pristine surface of amorphous InGaZnO₄, surface Ga atom (bonded to 4 O, and to O of the adsorbate; 2.2 Å below the adsorbate-free surface's top heavy atom) beside intact adsorbed RuO4, at a coverage of 0.86/nm² by PBEsol ΔSCF on r2SCAN+rVV10 geometries (remark: its lab check passed, but had no case like this; one small patch, and a learned potential made the glass; its calibration, in a metal, may not carry over) => core-level Ga 2p3/2 binding energy (from the vacuum level of the adsorbate-free surface, calibrated to one measured line) 1123.32 eV